A Si interstitial (Si_i) in 4H-silicon carbide in P6_3mc, No. 186 (4H polytype, charge +3, spin 1/2, about C3v symmetry, nucleus: C with 5 Si at 1.83 to 2.06 Å, 1.83 Å from the atom with the most spin, mean of 3 alike) was studied in HSE (remark: this charge is never the stable one), where its A_iso(¹³C) equals 16.1 MHz, its dipolar part of the ¹³C hyperfine interaction, (A∥ − A_iso)/2 equals 4.10 MHz, its N↑ − N↓ in the atom's Voronoi cell equals 0.042 electrons, its l = 0 projected spin population in the atom's PAW sphere equals 0.003 electrons and its spin-up minus spin-down p occupation in the atom's PAW sphere equals 0.018 electrons.